Sc5Re2C7 [Cmmm] (DFT-r2SCAN optimised structure, c0 < a0 < b0) was studied in DFT-HSE06, where its mean Fermi velocity vF equals 6.10 ×10⁵ m/s.

Nb2CAs MAX phase [P6_3/mmc] (r²SCAN geometry) was studied in DFT-r2SCAN, where its mean Fermi velocity vF equals 6.78 ×10⁵ m/s.

Within DFT-HSE06, Os4Al13 [C2/m] (r2SCAN-relaxed structure, b < c < a) is found to have a mean Fermi velocity vF of 5.70 ×10⁵ m/s.

Within DFT-PBEsol, TaPd [P4/nmm] (r²SCAN geometry) is found to have a mean Fermi velocity vF of 5.66 ×10⁵ m/s.

Within LAK, Na3B20 [Cmmm] (DFT-r2SCAN optimised structure, c0 < a0 < b0) is found to have a mean Fermi velocity vF of 6.88 ×10⁵ m/s.

LuTe3 (lutetium tritelluride) [Cmcm] (r2SCAN-optimized geometry with lattice parameters a < c < b) was studied in LAK (remark: without dispersion, so weakly bound layers or chains may lie too far apart), where its mean Fermi velocity vF equals 15.9 ×10⁵ m/s.

Within LAK, Zr2Au [I4/mmm] (r2SCAN structure) (remark: the lattice has imaginary phonons at 295 K in one or more functionals) is found to have a mean Fermi velocity vF of 5.67 ×10⁵ m/s.

Within DFT-r2SCAN, CaAuSn [Imm2] (r²SCAN geometry, a < b < c setting) is found to have a mean Fermi velocity vF of 6.48 ×10⁵ m/s.